First-principles data

monoclinic Ba₂NdAlO₅ [P2₁] | r²SCAN | static dielectric constant: 22.2
rhombohedral InTe (indium monotelluride) [R3̄m] | r2SCAN and r2SCAN+rVV10 | static dielectric constant: 10.7
orthorhombic V₂O₅ (vanadium(V) oxide) [Pnma] | r2SCAN and r2SCAN+rVV10 | static dielectric constant: 14.8 [measured: V2O5 (Pmmn): static permittivity 14]
rhombohedral Sr₂CuO₂Cl [R3̄m] | r²SCAN | static dielectric constant: 7.3
orthorhombic Gd₂W₃O₁₂ (gadolinium tungstate) [Pbcn] | r2SCAN and HSE06 | static dielectric constant: 6.3
monoclinic Cd₃Te₂Se [Cc] | r2SCAN and r2SCAN+rVV10 | static dielectric constant: 10.4
triclinic Bi₃TaO₇ [P1̄] | r²SCAN | static dielectric constant: 89.2
rhombohedral Y₆IrO₁₂ [R3̄] | PBEsol+U | static dielectric constant: 20.1
Sr2ZnMoO6 [I4/m] | r²SCAN | static dielectric constant: 34.5
orthorhombic YZnInSe₃ [Cmcm] | r2SCAN and r2SCAN+rVV10 | static dielectric constant: 35.1
monoclinic CH₃NH₃AsO₂·H₂O [P2₁] | r2SCAN and r2SCAN+rVV10 | static dielectric constant: 5.3
monoclinic SrTi(PO₄)₂ [C2/c] | r²SCAN | static dielectric constant: 11.9
rhombohedral Sm(HCO₂)₃ (samarium(III) formate) [R3m] | r²SCAN | static dielectric constant: 6.9
orthorhombic MgPd₃O₆ [Cmmm] | r²SCAN | static dielectric constant: 17.0
orthorhombic K₂ZnSi₂O₆ [C222₁] | r²SCAN | static dielectric constant: 7.5
wulfenite (PbMoO4) [I41/a] | r²SCAN | static dielectric constant: 28.4 [measured: static permittivity 40 (wulfenite, along c, mineral, radio to microwave frequency)]